Within RPBE//r²SCAN+rVV10, the reaction Si(OH)(OtBu)3 → Si(OH)(OtBu)2* + OtBu* (Si(OH)(OtBu)3 = tris(tert-butoxy)(hydroxy)silane) on clean tungsten (110) surface (1.13 nm² supercell) (remark: r2SCAN+rVV10 missed its lab check on barriers; crowded by its periodic images; the adsorbed molecule has a nearly broken bond) is found to have a barrier height measured from the adsorbed state of 0.11 eV. Within RPBE//r²SCAN+rVV10, the reaction Be (adatom) + Al (top layer) → Be (top layer) + Al (adatom) (an adatom's exchange into the top layer) on clean AlAs(110) (1.36 nm² cell) (remark: not checked against measurements) is found to have a reaction energy ΔE of -0.28 eV.